second intermediate in the aqueous cleavage of the Si-Si bond of Si(OH)-Si under the dimer of a nine-atom cage cut from Si(100) and capped with H (a cluster model of silicon) by F⁻, 3 further explicit waters, etchant at 1 mol/L, associative path; at this point: with the bond broken and a new group on the center by ωB97M-V/SMD//B3LYP-D4 -> intrinsic atomic orbital partial charge on the central silicon atom 1.15 e, IAO charge on the leaving Si -0.30 e, Si-F Wiberg bond order (new bond) 0.62
SiCl4 adsorbed on Ir(111), with a quarter layer of O in fcc hollows (2×2), coverage 0.98 per nm², intact by vdW-DF2 (remark: not checked against measurements; at best metastable, as a reacted form is lower in r2SCAN+rVV10) -> E$_{ads}$ (negative for stable adsorption) -0.46 eV